crystal, symmetry, system, theory, remark, result
titanium niobium carbide TiNb2C2, #15, "Ag replacing Ti (AgTi), 1 in 6", r2SCAN, -, substitution energy 4.29 eV
cesium ruthenium oxide Cs4RuO4, #87, "(0 0 1) surface plane, 5.9 Å film", BEEF-vdW, not the ground state, magnetization M 0.22 μB per atom
WPO4F, #15, "neutral F monovacancy (VF), 28-atom cell", HSE06, -, electronic density of states near the Fermi level (within about 0.4 eV) 0.185 states/eV per atom
La-In-Ga compound La3In2Ga2, #12, -, BEEF-vdW, doubtful: it includes the strain energy of another functional's geometry, ΔHf -0.54 eV atom⁻¹
Rh-Pd compound RhPd5, #123, "(1 1 0) surface plane, 5.8 Å film", PBEsol, -, surface energy per unit area 2.05 J/m^2
Hf-Rh-Zn compound Hf5Rh4Zn, #123, -, PBEsol, -, ΔHf -0.70 eV atom⁻¹
rubidium thallium iodide RbTlI2, #160, -, vdW-DF-cx, doubtful: it includes the strain energy of another functional's geometry, ΔHf -1.27 eV atom⁻¹
ScCo6Ge4Si2(10-11) slab, #191, 7.4 Å film, r2SCAN, -, average nearest-neighbor distance ⟨dNN⟩ 2.363 Å; slab thickness between the outermost nuclei 6.410 Å; minimum atomic pair distance r_min 2.249 Å
La-Y-Pd-Al compound LaYPd4Al2, #187, "neutral Pd interstitial (Pd_i), 32-atom cell", r2SCAN, -, electronic density of states near the Fermi level (within about 0.4 eV) 0.515 states/eV per atom
gold rhodium oxide AuRhO2, #194, "(10-10) surface plane, 5.3 Å film", HSE06, -, EA 4.33 eV
ordered Ta0.6Nb0.4, #139, "neutral Nb antisite on the Ta site (NbTa) (next to 8 Nb), 25-atom cell, Nb-rich", HSE06, doubtful: it includes the strain energy of another functional's geometry, formation energy -0.03 eV
Zr2Ag3, I4/mmm, "(110) surface, 7.1 Å film", r2SCAN, -, surface energy per unit area 1.52 J/m^2